Formula  Space group  Case  Functional  Remark  Vacuum work function [eV]
AgAu2RhSc4 (11-20) surface  #166  9.4 Å film  r2SCAN  -  3.51
PdPtTe4  -  (110) surface slab, about 12 Å thick (on the ordered crystal's own axes), with S for the outermost Te  PBEsol  -  4.92
PtZnCaGe2 (100) surface  #119  6.2 Å film  r2SCAN+SOC  -  3.98
V3Te2  #139  2D sheet, 1 layer  MS-PBEl  -  3.88
OsTaSb  -  (110) surface slab, about 13 Å thick (on the ordered crystal's own axes)  PBEsol  -  4.37
Al12Ru (001) surface  #204  11.2 Å film  TASK  -  3.83
AuTaHf2 (110) surface  #123  4.7 Å film  SG4  -  3.96
Ti5Ru4Ga  P4/mmm  (110) surface, 6.5 Å film  HSE06  -  4.68
In2Ir  -  (110) surface slab, about 9 Å thick, with Zn for the outermost In  PBEsol  -  4.61
InAg2Sr2 (100) surface  #15  20.5 Å film  HSE06  -  2.41
Nb2TiSnS8  -  2D sheet  HSE06  -  5.92
GaNi4Pt4  -  (100) surface slab, about 8 Å thick (on the ordered crystal's own axes), with Fe for the outermost Ni  HSE06  doubtful  4.25
GaFe4Ti5 (101) surface  #123  11.5 Å film  PBEsol  -  3.96
ordered CaGa1.5Al0.5  -  (010) surface slab, about 9 Å thick (on the ordered crystal's own axes)  HSE06  doubtful: this k-mesh is coarse for a metal  3.84
Sc3O (10-10) surface  #167  4.8 Å film  SG4  -  2.87
Ni8P (101) surface  #139  9.4 Å film  HSE06  doubtful  4.18